Q: What does HSE06 on r²SCAN geometries give for a Ga atom (bonded to 4 O; 3.96 Å from the defect) at an O vacancy holding one H (charge -1; as H on metal; the missing O was bonded to 1 In and 2 Ga; nearest metals Ga at 1.6 Å, Ga at 1.8 Å, In at 2.3 Å, Zn at 3.2 Å and Zn at 3.2 Å) in InGaZnO<sub>4</sub> (amorphous, low density, 4.75 g/cm³) (remark: such values missed their lab check; a learned potential made the glass; metals trap two of the electrons, and in HSE06 such forms are almost never as stable as charge +1)?
A: The C_Q (e²qQ/h) of ⁷¹Ga is 15.3 MHz.